{"formula": "Cu6Hf2TaAs6", "sg": "#162", "case": "+3% (11-20) biaxial strain", "xc": "r2SCAN meta-GGA", "out-of-plane strain normal to (11-20) [%]": -2.822}
{"formula": "HfZrO6", "sg": "#6", "xc": "LAK", "remark": "doubtful: it includes the strain energy of another functional's geometry", "E_form [eV/atom]": -2.71}
{"formula": "La2Cd2Ge", "sg": "#63", "case": "uniaxial strain ε = +1.5% along [100]", "xc": "DFT (PBEsol)", "average DOS within approximately ±0.2 eV of the Fermi level [states/eV per atom]": 0.920, "E_strained − E_unstrained [meV atom⁻¹]": 1.201, "uniaxial stress σ (positive in tension) [GPa]": 1.055}
{"formula": "chromium disilicide", "sg": "#70", "case": "+3.38% [010]/[100] shear strain", "xc": "HSE06 hybrid DFT", "calculated E_g^dir [eV]": 1.062, "median of the optical transition energies [eV]": 4.158, "E_strained − E_unstrained [meV atom⁻¹]": 7.909, "stress in shear [GPa]": 6.590, "expt.": "unstrained CrSi2 (P6222): smallest direct gap 0.67 eV (optical absorption)"}
{"formula": "Ti2Cu3Ag3", "sg": "#25", "xc": "MACE-MPA-0 (machine-learned potential)", "volume [Å3/atom]": 15.3}
{"formula": "Ni3AuSn2", "sg": "#194", "case": "-0.75% (0001) biaxial strain", "xc": "r2SCAN meta-GGA", "lattice constant a [Å]": 5.062, "c-axis length [Å]": 8.834, "calculated density [g/cc]": 10.34, "average nearest-neighbor distance [Å]": 2.570, "shortest center-to-vertex distance in the Ni coordination polyhedron [Å]": 2.531, "maximum distance from Ni to its first-shell neighbors [Å]": 2.648}
{"formula": "GeNbF6", "sg": "Fm-3m", "xc": "SOGGA", "remark": "doubtful: the average over energy may be far from the value at the Fermi level itself, and can even change the other way", "average DOS within approximately ±0.2 eV of the Fermi level [states/eV per atom]": 1.736}
{"formula": "Ca3Mg2Cu2As4", "sg": "#164", "xc": "HSE03", "absorption edge at α = 10 μm⁻¹ [eV]": 2.360, "optical reflectivity at a wavelength of 589 nm [%]": 33.76, "real part of the complex refractive index at 589 nm": 3.752, "imaginary refractive index (589 nm)": 0.279, "real part of the complex refractive index at 193 nm": 1.601, "imaginary refractive index (193 nm)": 2.137}